Compound & Space group & Functional & Result \\
\hline
NaHg5 & Cmmm & r2SCAN & number of 5d electrons per mercury atom in filled states 10; occupied Hg 5d band center relative to the Fermi level -7.26 eV \\
orthorhombic Sc3NiIr2 & Cmmm, orthorhombic & r2SCAN & number of 3d electrons per scandium atom in filled states 1.9; occupied Sc 3d band center relative to the Fermi level -2.74 eV; number of 3d electrons per nickel atom in filled states 8.9; occupied Ni 3d band center relative to the Fermi level -2.00 eV; number of 5d electrons per iridium atom in filled states 8.1; occupied Ir 5d band center relative to the Fermi level -3.08 eV \\
monoclinic Tl4SbBr7 & C2/m, monoclinic & r2SCAN+rVV10 & number of 4p electrons per bromine atom in filled states 5.4; Br 4p-band center vs. VBM (occupied states) -2.14 eV \\
tetragonal Mg4In2Bi & I-42d, tetragonal & r2SCAN & number of 6p electrons per bismuth atom in filled states 4.4; occupied Bi 6p band center relative to the Fermi level -2.84 eV \\
tetragonal Y2NiPt4Si3 & P-4m2, tetragonal & r2SCAN & number of 3p electrons per silicon atom in filled states 3.0; occupied Si 3p band center relative to the Fermi level -4.28 eV \\
triclinic RbCmCl4 & P-1, triclinic & r2SCAN+rVV10 & number of 4p electrons per rubidium atom in filled states 6.0; Rb 4p-band center vs. VBM (occupied states) -8.47 eV; Cm 6d orbital occupancy per atom 1.7; Cm 5f orbital occupancy per atom 7.1; centre of the filled Cm 5f band with respect to the valence band maximum -1.13 eV; number of 3p electrons per chlorine atom in filled states 5.5 \\
trigonal ZnCm6Si2S14 & P3, trigonal & r2SCAN & number of 3p electrons per sulfur atom in filled states 4.7; S 3p-band center vs. VBM (occupied states) -2.21 eV \\
monoclinic La4Bi2SbN2 & C2/m, monoclinic & r2SCAN+rVV10 & number of 6p electrons per bismuth atom in filled states 3.6; occupied Bi 6p band center relative to the Fermi level -1.52 eV; number of 5s electrons per antimony atom in filled states 1.6; occupied Sb 5s band center relative to the Fermi level -8.69 eV; number of 5p electrons per antimony atom in filled states 3.4; occupied Sb 5p band center relative to the Fermi level -2.07 eV \\